DFT results

According to DFT-PBEsol, CdHg4SeS3Te [No. 21] has a ΔH_mix relative to CdHg4Se4Te (I-4m2) and CdHg4S4Te (I-4m2) of 6.564 meV per atom.
According to DFT-r2SCAN, CdHg4Se3STe [C2221] has a ΔH_mix relative to CdHg4Se4Te (I-4m2) and CdHg4S4Te (I-4m2) of 5.757 meV per atom.